[HSE06 + SOC] monoclinic CdSbP (space group C2), n-type conduction: absolute Seebeck coefficient S(T = 900 K) at doping level N = 1e+18 cm⁻³ = -276 μV/K, absolute Seebeck coefficient S(T = 900 K) at doping level N = 1e+19 cm⁻³ = -324 μV/K, absolute Seebeck coefficient S(T = 900 K) at doping level N = 1e+20 cm⁻³ = -158 μV/K
[HSE06 + SOC] trigonal BaY6Si3B6O24F2 (space group P3m1), n-type conduction: absolute Seebeck coefficient S(T = 900 K) at doping level N = 1e+18 cm⁻³ = -616 μV/K, absolute Seebeck coefficient S(T = 900 K) at doping level N = 1e+19 cm⁻³ = -419 μV/K, absolute Seebeck coefficient S(T = 900 K) at doping level N = 1e+20 cm⁻³ = -226 μV/K, absolute Seebeck coefficient S(T = 900 K) at doping level N = 1e+21 cm⁻³ = -71 μV/K
[r2SCAN + SOC] orthorhombic Sr2ZnAsP (space group Cmc21), n-type conduction: absolute Seebeck coefficient S(T = 900 K) at doping level N = 1e+18 cm⁻³ = -565 μV/K, absolute Seebeck coefficient S(T = 900 K) at doping level N = 1e+19 cm⁻³ = -373 μV/K, absolute Seebeck coefficient S(T = 900 K) at doping level N = 1e+20 cm⁻³ = -199 μV/K, absolute Seebeck coefficient S(T = 900 K) at doping level N = 1e+21 cm⁻³ = -85 μV/K
[HSE06 + SOC] AgNO2 (space group Imm2), electrons: absolute Seebeck coefficient S(T = 900 K) at doping level N = 1e+18 cm⁻³ = -777 μV/K, absolute Seebeck coefficient S(T = 900 K) at doping level N = 1e+19 cm⁻³ = -579 μV/K, absolute Seebeck coefficient S(T = 900 K) at doping level N = 1e+20 cm⁻³ = -381 μV/K, absolute Seebeck coefficient S(T = 900 K) at doping level N = 1e+21 cm⁻³ = -187 μV/K
[r2SCAN + SOC] monoclinic RbLaW2O8 (space group C2/m), n-type conduction (remark: The electrons are so heavy that they may hop rather than move in bands, which the calculation assumes): absolute Seebeck coefficient S(T = 900 K) at doping level N = 1e+18 cm⁻³ = -798 μV/K, absolute Seebeck coefficient S(T = 900 K) at doping level N = 1e+19 cm⁻³ = -600 μV/K, absolute Seebeck coefficient S(T = 900 K) at doping level N = 1e+20 cm⁻³ = -401 μV/K, absolute Seebeck coefficient S(T = 900 K) at doping level N = 1e+21 cm⁻³ = -203 μV/K
[r2SCAN + SOC] thortveitite-type Mg2As2O7, valence-band holes: absolute Seebeck coefficient S(T = 900 K) at doping level N = 1e+18 cm⁻³ = 833 μV/K, absolute Seebeck coefficient S(T = 900 K) at doping level N = 1e+19 cm⁻³ = 635 μV/K, absolute Seebeck coefficient S(T = 900 K) at doping level N = 1e+20 cm⁻³ = 437 μV/K, absolute Seebeck coefficient S(T = 900 K) at doping level N = 1e+21 cm⁻³ = 243 μV/K
[r2SCAN + SOC] tetragonal YScN2 (space group P4/mmm), n-type conduction (remark: The undoped crystal's own electrons and holes change the coefficient by 10 μV/K or more up to 10¹⁸ per cm³ at 600 K and up to 10¹⁹ at 900 K, and the second set's often at heavier doping and lower temperature too. Those values hang on the gap, and on giving electrons and holes the same relaxation time. r2SCAN usually makes a gap too narrow. HSE06 gives these bands a gap of 0.97 eV): absolute Seebeck coefficient S(T = 900 K) at doping level N = 1e+18 cm⁻³ = -136 μV/K, absolute Seebeck coefficient S(T = 900 K) at doping level N = 1e+19 cm⁻³ = -252 μV/K, absolute Seebeck coefficient S(T = 900 K) at doping level N = 1e+20 cm⁻³ = -206 μV/K, absolute Seebeck coefficient S(T = 900 K) at doping level N = 1e+21 cm⁻³ = -71 μV/K
[HSE06 + SOC] tetragonal Ag2CuTaTe4 (space group P-42m), valence-band holes: absolute Seebeck coefficient S(T = 900 K) at doping level N = 1e+18 cm⁻³ = 630 μV/K, absolute Seebeck coefficient S(T = 900 K) at doping level N = 1e+19 cm⁻³ = 433 μV/K, absolute Seebeck coefficient S(T = 900 K) at doping level N = 1e+20 cm⁻³ = 247 μV/K, absolute Seebeck coefficient S(T = 900 K) at doping level N = 1e+21 cm⁻³ = 98 μV/K
[HSE06 + SOC] monoclinic La2N2Se (space group C2/c), valence-band holes: absolute Seebeck coefficient S(T = 900 K) at doping level N = 1e+18 cm⁻³ = 708 μV/K, absolute Seebeck coefficient S(T = 900 K) at doping level N = 1e+19 cm⁻³ = 519 μV/K, absolute Seebeck coefficient S(T = 900 K) at doping level N = 1e+20 cm⁻³ = 322 μV/K, absolute Seebeck coefficient S(T = 900 K) at doping level N = 1e+21 cm⁻³ = 137 μV/K
[HSE06 + SOC] monoclinic Ir4Si5 (space group P21/m), valence-band holes: absolute Seebeck coefficient S(T = 900 K) at doping level N = 1e+18 cm⁻³ = -3 μV/K, absolute Seebeck coefficient S(T = 900 K) at doping level N = 1e+19 cm⁻³ = -3 μV/K, absolute Seebeck coefficient S(T = 900 K) at doping level N = 1e+20 cm⁻³ = -3 μV/K, absolute Seebeck coefficient S(T = 900 K) at doping level N = 1e+21 cm⁻³ = -5 μV/K
[r2SCAN + SOC] α-Na2PtO3, n-type conduction: absolute Seebeck coefficient S(T = 900 K) at doping level N = 1e+18 cm⁻³ = -763 μV/K, absolute Seebeck coefficient S(T = 900 K) at doping level N = 1e+19 cm⁻³ = -565 μV/K, absolute Seebeck coefficient S(T = 900 K) at doping level N = 1e+20 cm⁻³ = -367 μV/K, absolute Seebeck coefficient S(T = 900 K) at doping level N = 1e+21 cm⁻³ = -175 μV/K
[r2SCAN + SOC] hexagonal SrZnSn (space group P63/mmc), n-type conduction (remark: The undoped crystal's own electrons and holes change the coefficient by 10 μV/K or more up to 10²¹ per cm³ at 300 K, up to 10²¹ at 600 K and up to 10²¹ at 900 K, and the second set's often at heavier doping and lower temperature too. Those values hang on the overlap, and on giving electrons and holes the same relaxation time. r2SCAN can close a real gap. HSE06 gives these bands no gap): absolute Seebeck coefficient S(T = 900 K) at doping level N = 1e+18 cm⁻³ = -20 μV/K, absolute Seebeck coefficient S(T = 900 K) at doping level N = 1e+19 cm⁻³ = -21 μV/K, absolute Seebeck coefficient S(T = 900 K) at doping level N = 1e+20 cm⁻³ = -34 μV/K, absolute Seebeck coefficient S(T = 900 K) at doping level N = 1e+21 cm⁻³ = -95 μV/K